Calculated properties

Formula	Space group	System	Method	Remark	Result	lab value
Nb₂PtRh₅	Fmm2, #42	close pair	AM05	doubtful: the average over energy may be far from the value at the Fermi level itself, and can even change the other way	density of states within about 0.4 eV of the Fermi energy 0.607 states/eV per atom	-
Co₂ScTi	-	slab model of the (110) surface, about 8 Å thick	GGA-PBEsol	-	density of states within about 0.2 eV of the Fermi energy 0.820 states/eV per atom; largest local spin magnetic moment μ_spin 0.000 Bohr magnetons; electron spin polarization in an energy window around EF -0.37 %	-
(010)-oriented HfNb₂Sn surface	P2₁/m, #11	3.6 Å film	GGA-PBEsol	-	density of states within about 0.2 eV of the Fermi energy 1.061 states/eV per atom	-
(101̄0)-oriented Ca₂CdO₃ surface	P3̄m1, #164	11.7 Å film	r2SCAN-L	doubtful: it includes the strain energy of another functional's geometry	surface energy per unit area 1.93 J m⁻²	-
AsFrK₂	Fm3̄m, #225	-	r2SCAN meta-GGA	-	a 8.375 Å	-
Ir₃Si	I4/mcm, #140	-	HSE03	-	density of states within about 0.4 eV of the Fermi energy 0.421 states/eV per atom	-
2H-molybdenum(IV) telluride	-	point defect Cu_Mo, 1 in 8	HSE06 hybrid DFT	doubtful	net spin magnetic moment per cell 1 Bohr magnetons; largest local spin magnetic moment μ_spin 0.284 Bohr magnetons	-
zinc-blende beryllium selenide	-	point defect Si_Se, 1 in 27	HSE06 hybrid DFT	-	calculated widest DOS gap near the Fermi level EF 1.603 eV; calculated ε(lowest unoccupied) − ε(highest occupied) 0.000 eV; net spin magnetic moment per cell 2 Bohr magnetons; largest local spin magnetic moment μ_spin 0.505 Bohr magnetons	undoped BeSe (F-43m): band gap = 4.2 eV
Ca₂Cu₄Ge₃Zn	P4̄m2, #115	neutral point defect Ge_Ca, 30-atom cell, from the pure elements	GGA-PBEsol	-	formation energy E_f 2.90 eV	-
Mo₃Nb₂W₆	C2/m, #12	-	HSE06 hybrid DFT	-	calculated band gap Eg 0.00 eV	-
HgS₂Sn	P1̄, #2	-	r2SCAN meta-GGA	-	a 3.836 Å; unit-cell edge length b 5.343 Å; lattice parameter c 9.779 Å; mass density 6.581 g/cc; average nearest-neighbor distance 2.551 Å; minimum nearest-neighbour distance 2.439 Å	-
RhCo2Ni2Al5	P4/mmm	-	HSE06 hybrid DFT	-	calculated band gap Eg 0.00 eV	-
(112̄0)-oriented GaIO₆Pb surface	P312, #149	5.2 Å film	optPBE-vdW	doubtful: it includes the strain energy of another functional's geometry	surface energy per unit area 0.91 J m⁻²	-
15R-ZnS	R3m	Nb substituting for Zn (site 4 of 5), 6.67% Nb	r2SCAN meta-GGA	-	a 3.839 Å; lattice parameter c 46.84 Å; average distance from the dopant site to its 4 nearest neighbors 2.483 Å; relative change in volume per atom 1.417 %	-
(100)-oriented AuGa₂InLa surface	Imm2, #44	6.5 Å film	DFT-LDA	doubtful: it includes the strain energy of another functional's geometry	surface energy per unit area 1.19 J m⁻²	-
LaPdSi	P6₃/mmc, #194	-	optPBE-vdW	-	density of states within about 0.4 eV of the Fermi energy 0.805 states/eV per atom	-
(010)-oriented CoNiSi₂ surface	Pmc2₁, #26	17.3 Å film	r2SCAN+rVV10	-	density of states within about 0.2 eV of the Fermi energy 0.371 states/eV per atom	-
Cu2PS4	I-42m	-	rMS-RPBEl	doubtful: it includes the strain energy of another functional's geometry	formation energy from the elements -0.13 eV per atom	-
NaPoSe2	I41/amd	(110) surface, 8.4 Å film	HSE06 hybrid DFT	-	E_vac − E_VBM 4.68 eV	-
Ga₂SSe	R3m, #160	two-dimensional crystal, 1 layer	r2SCAN+D3(BJ)	-	cleavage energy 0.27 J m⁻²	-
(010)-oriented AgAs₃Ge₂ surface	Cc, #9	18.3 Å film	GGA-PBEsol	-	calculated band gap Eg 0.00 eV	-
Ba₂NbO₆Ti	P4/mmm, #123	neutral point defect Oᵢ, 30-atom cell, from the pure elements	MACE-MPA-0 (machine-learned potential)	-	formation energy E_f -0.62 eV	-
(112̄0)-oriented Al₂As₂InN surface	P3m1, #156	7.7 Å film	TASK	-	E_vac − E_VBM 5.54 eV	-
C₂Si₃Ta₂Zr₄	C2, #5	-	HSE06 hybrid DFT	-	formation energy from the elements -0.45 eV per atom	-
AlRbS₂	C2/c, #15	-	DFT-LDA	-	Hill-averaged shear modulus GH 10.90 GPa; Young's modulus (Voigt–Reuss–Hill average) 28.16 GPa; median of the optical transition energies 6.930 eV; ν (Hill average) 0.292; longitudinal sound speed in the polycrystalline material 3.613 km/s; speed of sound (shear waves, polycrystal) 1.960 km/s	-
Rh4PdAl5	P4/mmm	neutral Rh vacancy (site 1 of 2), 40-atom cell, from the pure elements	r2SCAN-L	doubtful: it includes the strain energy of another functional's geometry	formation energy E_f 2.06 eV	-
MnFe2CoNi8	P4/mmm	neutral Fe vacancy, 48-atom cell, from the pure elements	r2SCAN+rVV10	doubtful: it includes the strain energy of another functional's geometry	formation energy E_f 2.47 eV	-
(101)-oriented GaKPo₂ surface	I4/mcm, #140	8.2 Å film	PET-MAD-S 1.6 (machine-learned potential)	-	surface energy per unit area 0.32 J m⁻²	-
pyrite-type platinum dinitride	-	point defect Ga_N, 1 in 16	r2SCAN meta-GGA	-	calculated widest DOS gap near the Fermi level EF 0.335 eV; calculated ε(lowest unoccupied) − ε(highest occupied) 0.000 eV	-
zinc tin trioxide	Pnc2, #30	neutral point defect Vac_O (site 4 of 4), 40-atom cell, from the pure elements	HSE06 hybrid DFT	doubtful: it includes the strain energy of another functional's geometry	formation energy E_f 3.30 eV	-
(110)-oriented rubidium fluosilicate surface	Fm3̄m, #225	8.9 Å film	r2SCAN meta-GGA	-	electron affinity (EA) 0.89 eV	-
As₂C₂HfTi₃	P3m1, #156	point defect W_Ti (site 1 of 3), 1 in 12	GGA-PBEsol	-	density of states within about 0.4 eV of the Fermi energy 0.501 states/eV per atom	-